r²SCAN with HSE06 band edges predicts that Si on Ge's site in rutile GeO2 (P42/mnm) has a zero-phonon energy for electron capture at a centre of charge +1 of 3.52 eV, an E_rel (e⁻ capture at q = +1) of 0.79 eV, an average phonon energy for electron capture in charge state +1 of 74 meV, a Huang–Rhys factor (lower bound) for electron capture in the +1 charge state of 10.6, a classical barrier height Eb for radiationless electron capture at defect charge +1 of 2.35 eV and a peak photon energy emitted if electron capture by the +1 charge state is radiative of 2.73 eV.
r²SCAN with HSE06 band edges gives B incorporated on the Si sublattice in ABW-type RbAlSiO₄ (remark: further charges may be stable) a number of unpaired spins in charge state 0 of 1 and a number of unpaired spins in charge state -1 of 0.00.
r²SCAN+rVV10 gives YbCd(OH)₂Br₂ (P3m1) a calculated monolayer bandgap Eg of 0.00 eV.
r²SCAN predicts that the (001) Zr₂Ti₂N₃ surface (C2/m) (Ti-terminated, with N beneath) has a work function Φ of 3.5 eV.